Computed values

Task: estimate the GFN1-xTB (tight binding) result for tungsten(IV) sulfide (space group P6_3/mmc) (+0.5% biaxial strain in the (0001) plane).
Answer: strain energy 0.625 meV/atom and average of the two in-plane principal stresses (tension taken as positive) 1.158 GPa

Q: What does rigid-ion Morse (force field) give for cobalt nickel oxide (CoNiO2) (space group P2/m) (-3% biaxial strain in the (010) plane, other dimensions held) (remark: doubtful)?
A: The strain energy is 24.35 meV/atom and the average of the two in-plane principal stresses (tension taken as positive) is -15.02 GPa.

Task: estimate the PET-OMAD-S (machine-learned potential) result for Ta2WCN2 (space group Amm2) (+3% uniaxial strain along [010], other dimensions held).
Answer: strain energy 16.93 meV/atom and uniaxial tensile stress (negative in compression) 15.32 GPa

Task: estimate the RPBE result for the Bi-Sn compound BiSn (space group Fm-3m) (+2% uniaxial strain along [110], other dimensions held).
Answer: strain energy 2.558 meV/atom and uniaxial tensile stress (negative in compression) 1.195 GPa